At the r2SCAN+rVV10 level, an N atom (bonded to 2 C and Hf; one of 3 alike) of gaseous (cyclopentadienyl)tris(dimethylamido)hafnium (HfCp(NMe2)3) (isolated, in vacuum) shows a bond length d(N-C) of 1.45 Å and a bond length d(N-Hf) of 2.04 Å.

At the HSE06 (partly with r2SCAN force constants) + T-matrix and Boltzmann transport level, Sc on C's site in 3C-SiC in F-43m (charge +1, Sc relaxed off the site, like an interstitial beside a vacancy, no free-carrier scattering, 1e20 defects/cm³) (remark: the same calculation in r2SCAN missed its lab check on dopants that give free carriers; may not be converged in the phonon mesh; from a small supercell, whose images affect the defect strongly) shows a lattice thermal conductivity at 300 K with defect scattering from the mass difference only of 330 W m-1 K-1.

At the PBEsol + Landauer transport level, the C-doped Σ3 (112)[1-10] symmetric tilt grain boundary of fcc Rh (interstitial, 1.41 solute atoms/nm²) (remark: the same calculation in r2SCAN missed its lab check on pure metals' clean boundaries; may not be converged) shows an added area-specific resistance vs. the undoped boundary of -0.003 fΩ m², a Sharvin-corrected specific resistance of 0.383 fΩ m², an average reflection probability R of 46.7 % and a G/A (Landauer) of 1.222 ×10¹⁵ S/m².

At the r2SCAN ΔSCF level, an O atom (bonded to 1 Si at 1.66 Å and 2 Hf at 2.23 to 2.27 Å; bonded to the added Si; 2.0 Å into the amorphous HfO2 from the electrode's outer plane) at Si on Ti's site (0.9 Å outside the electrode's outer plane) in a stack of amorphous HfO2 film with TiN(001) top and bottom electrodes and 5.2 × 10¹⁴ cm⁻² of extra oxygen (remark: atoms' shifts narrowly missed their lab check; one small model of the interface; the stack has a lower, rebuilt form; includes a wider rearrangement of the stack; atoms move off their sites) shows an O 1s binding energy shift with respect to the same atom without the defect of 1.20 eV.

At the DFT-r2SCAN level, the Σ5 (210)[001] symmetric tilt grain boundary in fluorite CoSi2 (remark: not checked against measurements; may include another fault beside the boundary; a lower structure may exist) shows a W_sep of 3.23 J m⁻².

According to B3LYP-D4/C-PCM, the intermediate in the aqueous cleavage of the Ga-O bond of Ga(OH)2(H2O)-OZn(OH)(H2O)2 (a cluster model of an oxide of In, Ga, Zn or Sn, such as IGZO or ITO) by HF with H3O⁺ (3 further explicit waters, etchant at 1 mol/L, its parts already together, a path on which the metal first binds the new group; at this point: with the bond whole and a new group other than water on the metal) has a Ga(central)–O(leaving) bond length of 1.860 Å, a Ga–F bond distance (new bond) of 1.850 Å and an angle of the new bond relative to the bond to the leaving group of 105 °.

At the r2SCAN+rVV10//rev-vdW-DF2 level, MoO2F2 adsorbed on Mo(110) precovered with 10.7 H per nm² (1.12 nm² cell) (remark: the same calculation in rev-vdW-DF2 missed its lab check on clean surfaces; it may split as it lands) shows an adsorption energy difference from the bare surface (positive if weaker) of 0.51 eV.

According to optB88-vdW//rev-vdW-DF2, the reaction Ru(CH3)* + O* → Ru(CH2)* + OH* on Ru(0001) (remark: this method puts whole depositions too far uphill) has a reaction energy with each species adsorbed separately of 0.72 eV.

At the DFT-PBEsol level, decohesion at a (110) layer of antimony atoms substituting for iron in Fe in No. 229 (Sb areal density 4.55 nm⁻², i.e. 1 per 4 in-plane primitive cells, uncharged cell, interlayer spacing 1.97 Å at the cut) shows a largest local moment μ_max for a cleavage gap opened by 0.25 Å without relaxation of 2.44 μB, a largest local moment μ_max for a cleavage gap opened by 0.45 Å without relaxation of 2.49 μB, a largest local moment μ_max for a cleavage gap opened by 0.51 Å without relaxation of 2.51 μB, a largest local moment μ_max for a cleavage gap opened by 0.65 Å without relaxation of 2.53 μB, a largest local moment μ_max for a cleavage gap opened by 0.9 Å without relaxation of 2.56 μB and a largest local moment μ_max for a cleavage gap opened by 1.4 Å without relaxation of 2.57 μB.

According to PBEsol ΔSCF on r2SCAN+rVV10 geometries, a Hf atom (in C2H5Cl2HfO2; bonded to 2 O and 2 Cl, and to 2 O of the surface) of the adsorbed product of the step O-HfCl3* + glycol → O-HfCl2(OCH2CH2OH)* + HCl (earlier: HfCl4 binds at O-H and loses Cl as HCl) on α-cristobalite SiO2(101) with 4.9 single silanols per nm² (coverage 0.61 per nm²) (remark: not checked against measurements; the product may have lower forms; less sure for a transition metal in a compound) has a Hf 4f7/2 binding energy shift relative to Hf bonded to 4 Cl in gas-phase HfCl4 of -1.36 eV.

At the PBEsol at r2SCAN's lattice level, the complex formed by Ni at an interstitial site and a substitutional C impurity in c-Si (charge 0, Cs symmetry, local vibrational mode: the 2nd highest of 3 found about its light atoms) (remark: further local modes may be missing) shows a harmonic vibrational frequency (64-site supercell, single k-point) of 583 cm-1.

According to DFT-PBEsol, a rutile-type TiO2–SiO2 superlattice with (100) interfaces (2 and 2 cation planes in turn, stress-free, space group Pmn21, the ideal rutile cell's axes) (remark: not checked against measurements; undoped rutile TiO2 comes out much too soft) has an average Ti polar off-centering along a of 0.000 Å, a b component of the average Ti polar displacement of 0.039 Å, a mean polar off-centring of titanium along the c axis of 0.000 Å and an ionic polarization calculated from formal charges of 6.5 μC/cm².

At the HISS level, the F_O defect in a-In-Ga-Zn-O with a cation ratio of In:Ga:Zn = 5:1:6 (site: O, original bonds: O–In 2.14 Å, O–In 2.20 Å, O–In 2.21 Å) (remark: a learned potential made the glass; not checked against measurements; one site in one model; includes a lasting rearrangement of the glass) shows a (1+/1−) level's depth below the conduction band minimum of -0.56 eV.

According to LAK + Boltzmann transport with a constant mean free path, Hf4Al3 in No. 191 (DFT-r2SCAN optimised crystal structure) (remark: not checked against measurements) has an orbital magnetoresistance with the field perpendicular to the current (three-axis average, field × mean free path = 100 T nm) of 2.0 %, an orbital magnetoresistance with the field perpendicular to the current (three-axis average, field × mean free path = 1000 T nm) of 41 %, an orbital contribution to the longitudinal magnetoresistance at Bλ = 100 T nm, averaged over x, y and z of 0.72 % and an orbital contribution to the longitudinal magnetoresistance at Bλ = 1000 T nm, averaged over x, y and z of 21 %.

At the HSE06-D3(BJ)//r2SCAN+rVV10 level, the etch reaction CdF2(s) + HCl(g) → CdFCl(g) + HF(g) of CdF2 bulk phase in Fm-3m (remark: only r2SCAN+rVV10 has a lab check's verdict) shows a total reaction energy per atom removed of 2.02 eV.

At the DFT-r2SCAN level, an In atom (neighbours O at 2.08, 2.10, 2.19, 2.20, 2.21 and 2.56 Å; nearest metal In at 3.26 Å) in amorphous InGaZnO4 with a low mass density of 5.53 g cm⁻³ (defect-free quenched configuration #5) (remark: not checked against measurements; a learned potential made the glass) shows an In 1s binding energy shift without final-state effects, relative to the In average in the defect-free film of -0.39 eV.